DFT results

* Sc3RuCoGa4 (P3, #143): HSE12s density of states within about 0.4 eV of the Fermi energy 0.390 states/eV per atom
* PbCl2F (I4/mmm, #139): HSE06 hybrid DFT harmonic average of the effective mass of holes over crystal directions 0.485 m_e
* La2IrAg(11-20) surface (R-3m, #166), 4.2 Å film: r2SCAN+SOC density of states within about 0.2 eV of the Fermi energy 0.668 states/eV per atom
* LaPt2Al3 (P6/mmm), neutral La vacancy, 36-atom cell, from the pure elements: MACE-MPA-0 (machine-learned potential) E_f 3.91 eV
* AgCu2PS4 (Pmn2_1, #31), point defect Mo_P, 1 in 4: r2SCAN+D3(BJ) substitution energy E_sub -0.27 eV
* In2Ga4P5As (P3m1, #156), point defect Si_Ga (site 2 of 4), 1 in 16: r2SCAN meta-GGA (remark: doubtful) substitution energy E_sub 1.65 eV
* RhPd12Ag3 (P4/mmm), neutral Ag vacancy (site 1 of 2), 32-atom cell: r2SCAN meta-GGA (remark: doubtful) density of states within about 0.4 eV of the Fermi energy 1.014 states/eV per atom, net spin magnetic moment per cell 9.723 μ_B
* Ti4Nb3Pd (Pmmm, #47), point defect V_Nb^× (14-fold site), 32-atom cell, from the pure elements: PET-MAD-S 1.6 (machine-learned potential) E_f 1.86 eV
* Ir2Pt(100) surface (I4/mmm, #139), 5.5 Å film: MS-B86bl (remark: doubtful: it includes the strain energy of another functional's geometry) E_surf 2.82 J/m2
* lautite (CuAsS) (Pnma): HSE12 density of states within about 0.4 eV of the Fermi energy 0.005 states/eV per atom
* Hf3Fe2Ni (P4/mmm, #123), point defect V_Hf^× (next to 8 Fe), 24-atom cell: r2SCAN-L density of states within about 0.4 eV of the Fermi energy 0.666 states/eV per atom
* IrAgCu2Al4 (P3m1, #156), point defect Al_Cu^× (13-fold site), 32-atom cell: DFT-LDA density of states within about 0.4 eV of the Fermi energy 0.242 states/eV per atom